| compound | space group | case | functional | remark | result |
|---|---|---|---|---|---|
| gaseous TaCl3(NEtMe) | - | name: trichloro(ethylmethylamido)tantalum | binary-encounter-Bethe (BEB) theory on Hartree-Fock orbitals with an ωB97M-V threshold | not checked against measurements; Hartree-Fock's electronic state may differ from DFT's | total electron-impact ionization cross section at 8 eV 0.133 Å²; total electron-impact ionization cross section at 10 eV 0.393 Å²; total electron-impact ionization cross section at 12 eV 0.762 Å²; total electron-impact ionization cross section at 15 eV 2.67 Å²; total electron-impact ionization cross section at 20 eV 7.94 Å²; total electron-impact ionization cross section at 30 eV 15.4 Å² |
| wurtzite AlN | P63mc, No. 186 | defect pair of Zr on the Al site and a missing Al atom, minimum-energy geometry along the jump path | DFT-PBEsol | a rival form or path lies close; not checked against measurements | relaxation volume (charge -2, Fermi level at the valence band top) 9.5 Å³; relaxation volume (charge -2, Fermi level at the conduction band bottom) -3.7 Å³ |
| adsorbate-free Ru(0001) | - | Si atom (in C4H10NSi; bonded to H and N, and to 3 Ru of the surface) of reacted SiH3(NEt2) (split into C4H10NSi (on Ru) and 3 × H (on Ru)), adsorption density 0.99 nm⁻² | RPBE ΔSCF on r²SCAN+rVV10 geometries | its lab check passed, but had no case like this; other products may be lower | core-level Si 2p3/2 binding energy (from the Fermi level, calibrated to one measured line) 99.36 eV |
| Si-I | - | Be on a lattice site, 1E20 defects/cc, defect charge -2, free-carrier scattering off | r²SCAN + T-matrix and Boltzmann transport | this method missed its lab check on dopants that give free carriers | mean phonon-defect scattering rate from the force-constant change alone (1 THz) 0.019 ns⁻¹; mean phonon-defect scattering rate from the force-constant change alone (1.5 THz) 0.10 ns⁻¹; mean phonon-defect scattering rate from the force-constant change alone (2 THz) 0.34 ns⁻¹; mean phonon-defect scattering rate from the force-constant change alone (3 THz) 2.9 ns⁻¹; mean phonon-defect scattering rate from the force-constant change alone (4 THz) 22 ns⁻¹; mean phonon-defect scattering rate from the force-constant change alone (6 THz) 27 ns⁻¹ |
| amorphous In-Ga-Zn-O (In:Ga:Zn = 1:2:1) | - | Ga atom (bonded to 4 O; 2.99 Å from the defect) at an O vacancy holding one H (charge +1; as H on metal; the missing O was bonded to 1 In, 2 Ga and 1 Zn; nearest metals Zn at 1.9 Å, In at 2.0 Å, Ga at 2.4 Å, Ga at 2.9 Å and Ga at 3.2 Å) | HSE06 on r²SCAN geometries | such values missed their lab check; a learned potential made the glass; includes a lasting rearrangement of the glass | quadrupole coupling C_Q of ⁷¹Ga 13.2 MHz |
| aqueous-phase deprotonation [Ga(C3H4N2)(H2O)5]³⁺ → [Ga(C3H4N2)(OH)(H2O)4]²⁺ + H⁺ | - | ligand, in any protonation state: imidazole | ωB97M-V/SMD//B3LYP-D4 with no outer waters and a literature proton hydration energy | this method missed its lab check; the method's mean absolute error on like measurements is 4.1 log units | pKa at 25 °C -3.9; standard Gibbs energy of reaction at 25 °C -22.3 kJ/mol |
| hexagonal GaN | - | Hg on the Ga site, N↑ − N↓ equivalent to 1 μB at q = 0 and 0 μB at q = -1 | hybrid DFT (HSE06) | - | mass-weighted displacement ΔQ between the charge states (0/-1) 1.76 amu^½ Å; largest displacement of an atom between the charge states (0/-1) 0.10 Å |
| freestanding Hf0.5Zr0.5O2 membrane with (-101) faces and 4 cation layers, derived from the monoclinic P21/c polymorph | - | interleaved Hf and Zr atomic planes, adsorbate-free | r²SCAN+rVV10 | not checked against measurements; the film left that phase as it relaxed, and what it became depends on the search | spacing between cation layers 1 and 2 (counted from the surface, mean of both faces) 1.794 Å; spacing between cation layers 2 and 3 (counted from the surface, mean of both faces) 1.640 Å |
| the reaction SiFI3* → SiFI2* + I* on Co/Si-terminated CoSi(100) | - | - | harmonic transition-state theory on RPBE//rev-vdW-DF2 | the barrier may be too low, as DFT didn't follow the whole path | log10 of the forward rate constant in s⁻¹ (200 °C) 11.7; log10 of the forward rate constant in s⁻¹ (300 °C) 11.8; log10 of the forward rate constant in s⁻¹ (400 °C) 11.9; log10 of the backward rate constant in s⁻¹ (300 °C, per site at unit coverages) 5.8; log10 of the reaction probability per collision from the gas (300 °C) 0.0 |
| electron-impact fragmentation of SiH2Br gas into the cation SiH2⁺ and the atomic anion Br⁻ | - | - | r²SCAN-D4//ωB97X-D3(BJ) | not checked against measurements | thermochemical threshold energy at 0 K 8.94 eV |
| bare Rh(111) | - | reaction NMe2* + H* → HNMe2 (ligand's removal by adsorbed hydrogen; following HNMe2 → NMe2* + H*), 0.99 nm² cell | r²SCAN+rVV10 | r2SCAN+rVV10's magnetism here may be an artefact | zero-point correction to the activation barrier -0.10 eV; zero-point correction to the reaction energy (to the separated products) 0.15 eV |
| monoclinic (P21/c) ZrO2 with Al on 6.25% of the cation sites and F on 3.12% of the anion sites | - | stress-free, one quasi-random Zr30Al2O62F2 cell | r²SCAN+rVV10 | not checked against measurements | shortest edge of the pseudocubic cell 5.126 Å; middle edge of the pseudocubic cell 5.165 Å; longest edge of the pseudocubic cell 5.329 Å |
| hydroxylated HfO2 (monoclinic) (001), 7.6 bridging OH/nm^2 | - | reaction O-H* + (O)2Hf(NMe2)2* → (O)3Hf(NMe2)* + HNMe2 (later ligand exchange; following O-H* + Hf(NMe2)4 → O-Hf(NMe2)3* + HNMe2 and then O-H* + O-Hf(NMe2)3* → (O)2Hf(NMe2)2* + HNMe2; the grafted Hf is bonded to three O of the surface), lateral cell area of 1.06 nm² | HSE06-D3(BJ)//r²SCAN+rVV10 | not checked against measurements; may be largely strain | reaction energy (to the separated products) 0.80 eV; reaction energy (to the adsorbed products, before desorption) -0.39 eV; desorption energy of the gaseous product 1.19 eV |
| inverse perovskite Ba3PbO | - | crystal structure from r2SCAN | PBEsol + Boltzmann transport with a constant mean free path | the same calculation in r2SCAN missed its lab check; without dispersion, so weakly bound layers or chains may lie too far apart; its Fermi surface is small, so slight doping could change this greatly; it has a gap, or nearly one, in some functional, so may be no metal; the mean Hall coefficient's sign depends on the scattering that is assumed; may not be converged | ordinary weak-field Hall coefficient at 295 K (negative if electron-like) -249 ×10⁻¹⁰ m³/C |
| gaseous Cu(O2CH)2⁺ | - | singlet, cation of: bis(formato)copper | r²SCAN-D4//ωB97X-D3(BJ) | - | electronic energy of the triplet relative to the singlet 1.14 eV |
| amorphous InZnO_x (In/Zn = 1/2) | - | Zn atom (bonded to 5 O at 2.00 to 2.33 Å), melt-quench model no. 1, without defects | r²SCAN with semicore states | such values missed their lab check; a learned potential made the glass | quadrupole coupling C_Q of ⁶⁷Zn 22.8 MHz |